Computed values

Task: estimate the RPBE result for Ag_{Cd} in zincblende cadmium(II) selenide (site fraction 1/16) (remark: doubtful).
Answer: cell spin magnetic moment 0.000 μB and maximum spin magnetic moment on a single atom 0.000 μB

Q: What does PBE give for Ni substituting for Li (3-fold site) in Li2HfWO6 (space group R3) (1 in 8)?
A: The cell spin magnetic moment is 1.006 μB and the maximum spin magnetic moment on a single atom is 1.332 μB.

Q: What does revPBE give for a neutral N vacancy (next to 1 Ge and 2 Si) in GeSi5N8 (space group I-4) (28-atom cell)?
A: The cell spin magnetic moment is 1 μB and the maximum spin magnetic moment on a single atom is 0.298 μB.

Q: What does r2SCAN+D3(BJ) give for neutral v_{Ba} in Ba2LaTaO6 (space group R-3) (cell size N_atoms = 30)?
A: The cell spin magnetic moment is 2 μB and the maximum spin magnetic moment on a single atom is 0.268 μB.

Task: estimate the PBE result for Hf_{La} in LaLuF6 (space group P2/m) (site fraction 1/4).
Answer: cell spin magnetic moment 1 μB and maximum spin magnetic moment on a single atom 0.690 μB

Q: What does r2SCANh give for neutral S_{Sb} in Bi2Sb2STe5 (space group P-1) (cell size N_atoms = 30)?
A: The cell spin magnetic moment is 0.998 μB and the maximum spin magnetic moment on a single atom is 0.126 μB.

Q: What does PBE+D3 give for neutral Ga_{Se} (site 2 of 2) in γ-gallium(II) selenide (cell size N_atoms = 28)?
A: The cell spin magnetic moment is 0.995 μB and the maximum spin magnetic moment on a single atom is 0.270 μB.

Q: What does PBE give for neutral Fe_{Bi} in rhombohedral BFO (space group R3c) (cell size N_atoms = 30)?
A: The cell spin magnetic moment is 5 μB and the maximum spin magnetic moment on a single atom is 3.853 μB.

Q: What does PBE give for neutral v_{Ca} in rorisite (CaFCl) (space group P4/nmm) (cell size N_atoms = 48)?
A: The cell spin magnetic moment is 2 μB and the maximum spin magnetic moment on a single atom is 0.186 μB.

Q: What does PBEsol give for neutral v_{Cs} in CsGaS2-mC16 (cell size N_atoms = 32) (remark: doubtful)?
A: The cell spin magnetic moment is 0.002 μB and the maximum spin magnetic moment on a single atom is 0.000 μB.

Q: What does PBE+D3(BJ) give for Cd substituting for In (next to 3 As and 1 Sb) in In2AlSb2As (space group P3m1) (25% Cd) (remark: doubtful)?
A: The cell spin magnetic moment is 0.000 μB and the maximum spin magnetic moment on a single atom is 0.000 μB.

Q: What does PBEsol give for N_{O} in ThHf2O6 (space group P-31m) (x_N = 16.7%)?
A: The cell spin magnetic moment is 1 μB and the maximum spin magnetic moment on a single atom is 0.595 μB.

Q: What does PBE give for In_{Mg} (next to 1 Se and 3 Te) in Mg3SeTe2 (space group P63mc) (site fraction 1/18) (remark: doubtful)?
A: The cell spin magnetic moment is 0.334 μB and the maximum spin magnetic moment on a single atom is 0.076 μB.

Task: estimate the optB86b-vdW result for neutral v_{S} (site 2 of 2) in BaPbS2O8 (space group Pmc21) (cell size N_atoms = 24).
Answer: cell spin magnetic moment 2 μB and maximum spin magnetic moment on a single atom 0.778 μB

Q: What does PBEsol give for neutral v_{N} (site 4 of 8) in SiGe5N8 (space group Pm) (cell size N_atoms = 28) (remark: doubtful: the moment doesn't fit the electron count, so bands are partly filled on this k-mesh)?
A: The cell spin magnetic moment is 0.555 μB and the maximum spin magnetic moment on a single atom is 0.032 μB.

Q: What does PBEsol give for In_{W} (next to 6 S) in W2S3Te (space group P-3m1) (x_In = 25%) (remark: doubtful)?
A: The cell spin magnetic moment is 0.142 μB and the maximum spin magnetic moment on a single atom is 0.036 μB.

Task: estimate the PBE result for neutral v_{Hf} (10-fold site) in Hf2CoAuSn2 (space group R3m) (cell size N_atoms = 24) (remark: doubtful: the moment doesn't fit the electron count, so bands are partly filled on this k-mesh).
Answer: cell spin magnetic moment 1.259 μB and maximum spin magnetic moment on a single atom 0.392 μB

Q: What does WC give for a neutral Si vacancy in Ge3Si3N8 (space group P-6) (28-atom cell)?
A: The cell spin magnetic moment is 4 μB and the maximum spin magnetic moment on a single atom is 0.862 μB.

Q: What does PBE give for neutral v_{Hg} (site 5 of 6) in Hg6Se5Te (space group P3m1) (cell size N_atoms = 36) (remark: doubtful: the moment doesn't fit the electron count, so bands are partly filled on this k-mesh)?
A: The cell spin magnetic moment is 0.646 μB and the maximum spin magnetic moment on a single atom is 0.059 μB.

Q: What does r2SCAN+rVV10 give for Sn_{Sb} in In3As2Sb (space group P3m1) (site fraction 1/4) (remark: doubtful: the moment doesn't fit the electron count, so bands are partly filled on this k-mesh)?
A: The cell spin magnetic moment is 0.667 μB and the maximum spin magnetic moment on a single atom is 0.189 μB.

Q: What does PBEsol give for Se_{P} (next to 3 Al and 1 In) in InAl2P2As (space group P3m1) (x_Se = 12.5%) (remark: doubtful)?
A: The cell spin magnetic moment is 0.333 μB and the maximum spin magnetic moment on a single atom is 0.011 μB.

Task: estimate the WC result for C_{N} (site 3 of 4) in In3AlN4 (space group P3m1) (x_C = 25%) (remark: doubtful).
Answer: cell spin magnetic moment 0.210 μB and maximum spin magnetic moment on a single atom 0.114 μB

Task: estimate the PBE+D3(BJ) result for a neutral In vacancy in In2PAs (space group P-4m2) (32-atom cell) (remark: doubtful).
Answer: cell spin magnetic moment 0.013 μB and maximum spin magnetic moment on a single atom 0.001 μB

Q: What does PBE give for neutral Al_{i} in ScAlN2 (space group P3m1) (cell size N_atoms = 48)?
A: The cell spin magnetic moment is 0.995 μB and the maximum spin magnetic moment on a single atom is 0.126 μB.

Task: estimate the r²SCAN result for Al substituting for Si in GeSi2O6 (space group C2) (1 in 8).
Answer: cell spin magnetic moment 1 μB and maximum spin magnetic moment on a single atom 0.192 μB

Task: estimate the PBEsol result for neutral Ga_{P} (next to 4 Ga) in InGa2P3 (space group P63mc) (cell size N_atoms = 36) (remark: doubtful).
Answer: cell spin magnetic moment 0.130 μB and maximum spin magnetic moment on a single atom 0.010 μB

Q: What does r2SCAN+rVV10 give for neutral v_{Sc} in ScTaO4 (scandium orthotantalate) (space group C2/c) (cell size N_atoms = 24)?
A: The cell spin magnetic moment is 3 μB and the maximum spin magnetic moment on a single atom is 0.587 μB.

Task: estimate the WC result for neutral H_{i} in MgCd5S3Se3 (space group P3m1) (cell size N_atoms = 36) (remark: doubtful: the moment doesn't fit the electron count, so bands are partly filled on this k-mesh).
Answer: cell spin magnetic moment 0.778 μB and maximum spin magnetic moment on a single atom 0.218 μB

Task: estimate the PBE result for neutral v_{Nb} in ζ-niobia (cell size N_atoms = 28).
Answer: cell spin magnetic moment 4.999 μB

Task: estimate the r2SCAN+rVV10 result for Sb substituting for Ge in SnGeSi2O8 (space group C2) (1 in 4).
Answer: cell spin magnetic moment 1 μB and maximum spin magnetic moment on a single atom 0.206 μB

Q: What does vdW-DF give for neutral v_{Si} in beta-trisilicon tetranitride (space group P63/m) (cell size N_atoms = 28)?
A: The cell spin magnetic moment is 3.938 μB and the maximum spin magnetic moment on a single atom is 0.907 μB.

Task: estimate the PBE result for B_{C} (site 1 of 6) in TiSi5C6 (space group P3m1) (x_B = 5.56%) (remark: doubtful: the moment doesn't fit the electron count, so bands are partly filled on this k-mesh).
Answer: cell spin magnetic moment 0.840 μB and maximum spin magnetic moment on a single atom 0.091 μB